Computed values

GAM predicts that In4AsPSb2 [I-4] has a formation enthalpy of -0.05 eV atom⁻¹.
HSEsol predicts that AgMg7Si4 [Cm] (well-separated dopants) has a DOS within ~0.4 eV of EF of 0.216 states/eV per atom.